Calculated properties

Compound, Case, Method, Remark, ΔE_diss(0 K) [eV]
gas-phase dissociation LaCl3(SMe2) → LaCl3 + Me2S, -, ωB97M-V//ωB97X-D3(BJ), not checked against measurements, 1.07
gas-phase dissociation Ir(allyl)2 → Ir(allyl) + allyl, -, B2GP-PLYP-D3(BJ)//ωB97X-D3(BJ), not checked against measurements, 3.59
the gas-phase dissociation CH3Cl → CH2Cl + H, -, r2SCAN-D4//ωB97X-D3(BJ), not checked against measurements, 3.97
the gas-phase dissociation Cu(C2H4) → Cu + C2H4, -, CCSD(T)//ωB97X-D3(BJ), not checked against measurements, 0.27
gas-phase dissociation Si(OH)3(OMe) → Si(OH)2(OMe) + OH, -, PBE0-D3(BJ)//ωB97X-D3(BJ), not checked against measurements, 5.63
F atom loss from gaseous CF3CF2CH3 to form CH3CF2CF2, "parent molecule: 1,1,1,2,2-pentafluoropropane", ωB97M-V//ωB97X-D3(BJ), not checked against measurements, 5.42
gas-phase dissociation Si(iBu)Cl2 → SiCl2 + iBu, -, PBE0-D3(BJ)//ωB97X-D3(BJ), not checked against measurements, 2.07
gas-phase dissociation Mo(NtBu)2(NMe2)2 → Mo(NtBu)2(NMe2) + NMe2, -, PBE0-D3(BJ)//ωB97X-D3(BJ), not checked against measurements, 3.12
F atom loss from gaseous CFCl2 to form CCl2, -, PBE0-D3(BJ)//ωB97X-D3(BJ), not checked against measurements, 4.34
IrCl3(NH2) → IrCl3 + NH2 (gas phase), -, ωB97M-V//ωB97X-D3(BJ), not checked against measurements, 2.53
gas-phase dissociation Rh(C5Me5)(C2H4) → Rh(C5Me5) + C2H4, -, PBE0-D3(BJ)//ωB97X-D3(BJ), not checked against measurements, 2.10
the gas-phase dissociation CoO(OH)2 → CoO(OH) + OH, -, r2SCAN-D4//ωB97X-D3(BJ), not checked against measurements; the double hybrid and the other functionals disagree, 2.82
the gas-phase dissociation AcOH → CH2C(O)OH + H, parent molecule: acetic acid, B2GP-PLYP-D3(BJ)//ωB97X-D3(BJ), not checked against measurements, 4.11
the gas-phase dissociation AlMe2(CH2SiMe3) → AlMe(CH2SiMe3) + CH3, -, PBE0-D3(BJ)//ωB97X-D3(BJ), not checked against measurements, 3.39
gas-phase dissociation GeMe2(NH2) → GeMe2 + NH2, -, r2SCAN-D4//ωB97X-D3(BJ), not checked against measurements; a structure keeps a stray imaginary mode, 2.59
gas-phase dissociation Ru(allyl)Cl(CO)3 → Ru(allyl)(CO)3 + Cl, -, ωB97M-V//ωB97X-D3(BJ), not checked against measurements, 3.53
gas-phase dissociation SnH(OMe)2 → SnH(OMe) + OCH3, -, ωB97M-V//ωB97X-D3(BJ), not checked against measurements, 1.71
gas-phase dissociation P(NMe2)2 → P(NMe2) + NMe2, -, CCSD(T)//ωB97X-D3(BJ), not checked against measurements; spin-contaminated, 2.76
gas-phase dissociation GeMeBr → GeMe + Br, -, B2GP-PLYP-D3(BJ)//ωB97X-D3(BJ), not checked against measurements, 3.58
the gas-phase dissociation GeMe(OMe) → Ge(OMe) + CH3, -, r2SCAN-D4//ωB97X-D3(BJ), not checked against measurements, 2.60
O atom loss from gaseous SiOCl to form SiCl, -, B2GP-PLYP-D3(BJ)//ωB97X-D3(BJ), not checked against measurements, 5.60
Br atom loss from gaseous SiH2Br to form SiH2, -, r2SCAN-D4//ωB97X-D3(BJ), not checked against measurements, 3.40
gas-phase dissociation SnMe(OMe)3 → SnMe(OMe)2 + OCH3, -, PBE0-D3(BJ)//ωB97X-D3(BJ), not checked against measurements, 3.05
the gas-phase dissociation Ni(OMe) → Ni + OCH3, -, B2GP-PLYP-D3(BJ)//ωB97X-D3(BJ), not checked against measurements; spin-contaminated; an electronic state is unsure, 1.97
gas-phase dissociation NiCl2(SMe2) → NiCl2 + Me2S, -, PBE0-D3(BJ)//ωB97X-D3(BJ), not checked against measurements, 1.16
vapor-phase Al(OH) splitting into one aluminum atom and OH, -, CCSD(T)//ωB97X-D3(BJ), not checked against measurements, 5.62
TaCl4(OH) → TaCl4 + OH (gas phase), -, B2GP-PLYP-D3(BJ)//ωB97X-D3(BJ), not checked against measurements, 4.44
Ni(C2H4)(CO) → Ni(C2H4) + CO (gas phase), -, r2SCAN-D4//ωB97X-D3(BJ), not checked against measurements, 2.48
the gas-phase dissociation AlH(SiMe3) → AlH + SiMe3, -, r2SCAN-D4//ωB97X-D3(BJ), not checked against measurements, 1.68
the gas-phase dissociation PbH2 → PbH + H, -, B2GP-PLYP-D3(BJ)//ωB97X-D3(BJ), not checked against measurements, 2.07
gas-phase dissociation SiF2(NHtBu) → SiF(NHtBu) + F, -, B2GP-PLYP-D3(BJ)//ωB97X-D3(BJ), not checked against measurements, 4.54
gas-phase dissociation SnH2(PMe3) → SnH2 + PMe3, -, B2GP-PLYP-D3(BJ)//ωB97X-D3(BJ), not checked against measurements, 1.27